DFT results

At the PBEsol level, the (010) facet of orthorhombic ordered AlAs0.5Sb0.5 (Pmc2_1) (21.7 Å film) shows a surface energy σ of 0.6 J/m2.